Calculated properties

SevenNet-l3i5 (machine-learned potential) gives Ti2PtIn (space group #123) a formation energy from the elements of -0.46 eV per atom.